{"formula": "TiPt8/Ga2AsP(001) contact", "xc": "DFT-r2SCAN", "specific interface energy γ_i [J/m2]": 0.32}
{"formula": "cubic V3Sb(110)/cubic PbTiO3(110) Schottky contact", "xc": "r2SCAN+rVV10 with HSE06 band edges", "remark": "this method failed a lab check: a barrier's change between two metals on one substrate", "n-type Schottky barrier height [eV]": 0.33, "p-type Schottky barrier height [eV]": 2.37}